DFT results

RPBE run on CaCu11 (I41/amd) (remark: +0.39 eV and +0.53 eV on other faces) finished: adsorption energy of H less that of CO by RPBE = 0.60 eV